[r2SCAN] ZnReTaHf (space group F-43m, No. 216): mean Fermi velocity ⟨vF⟩ = 3.327 10⁵ m/s
[PBEsol] GaInNSb (space group R3m, No. 160), -2.4% [0001] uniaxial strain (remark: doubtful): mean Fermi velocity ⟨vF⟩ = 4.185 10⁵ m/s, energy difference ΔE with respect to the unstrained lattice = 3.942 meV atom⁻¹
[SCAN] ZrSe2 (space group Fm-3m): mean Fermi velocity ⟨vF⟩ = 3.339 10⁵ m/s
[PBE] Zr₂SiGe (space group Pmmm, No. 47) (remark: doubtful): mean Fermi velocity ⟨vF⟩ = 3.826 10⁵ m/s
[RPBE] MoHfN₂ (space group P-3m1, No. 164): mean Fermi velocity ⟨vF⟩ = 3.718 10⁵ m/s, modulus of rigidity (Hill average) = 178.1 GPa, VRH-averaged elastic modulus E = 437.4 GPa, C11 = 442.8 GPa, C12 = 140.4 GPa, C13 = 161.3 GPa
[r2SCAN] HfN (hafnium nitride) (space group P6₃/mmc, No. 194), +2.4% [0001] uniaxial strain (remark: doubtful): mean Fermi velocity ⟨vF⟩ = 5.145 10⁵ m/s
[PBE] In2NiSn (space group P3m1) (remark: doubtful): mean Fermi velocity ⟨vF⟩ = 6.896 10⁵ m/s
[r2SCAN] Bi (bismuth) (space group C2/m, No. 12) (remark: doubtful): mean Fermi velocity ⟨vF⟩ = 11.40 10⁵ m/s
[PBEsol] MnS (space group P63/mmc), -3.6% uniaxial strain along [0001]: mean Fermi velocity ⟨vF⟩ = 2.595 10⁵ m/s, maximum local spin moment = 3.707 Bohr magnetons; vs observed: unstrained MnS (α, Fm-3m): ordered moment 5 μB (for Mn, low temperature, neutron diffraction)
[SCAN] body-centered cubic tungsten: mean Fermi velocity ⟨vF⟩ = 8.873 10⁵ m/s
[WC] AgTe₂Se (space group I4/mmm, No. 139), -4.5% [001] uniaxial strain: mean Fermi velocity ⟨vF⟩ = 7.089 10⁵ m/s, uniaxial tensile stress (negative in compression) = -6.240 GPa
[r2SCAN] Ru₂TaTi (space group P4/mmm, No. 123), biaxial ε∥ = +0.5%, (001) plane: mean Fermi velocity ⟨vF⟩ = 3.179 10⁵ m/s, energy difference ΔE with respect to the unstrained lattice = 0.300 meV atom⁻¹, average in-plane normal stress (+ tensile, − compressive) = 0.665 GPa
[PBE] InSe (indium monoselenide) (space group P6₃/mmc, No. 194) (remark: doubtful): mean Fermi velocity ⟨vF⟩ = 5.959 10⁵ m/s
[r2SCAN] Hg (mercury) (space group P6/mmm, No. 191), +0.8% [0001] uniaxial strain: mean Fermi velocity ⟨vF⟩ = 10.08 10⁵ m/s, energy difference ΔE with respect to the unstrained lattice = 0.072 meV atom⁻¹, uniaxial tensile stress (negative in compression) = 0.200 GPa
[PBE] Te (space group C2/m): mean Fermi velocity ⟨vF⟩ = 6.325 10⁵ m/s
[PBEsol] CoCuAl2 (space group P-6m2) (remark: doubtful): mean Fermi velocity ⟨vF⟩ = 4.130 10⁵ m/s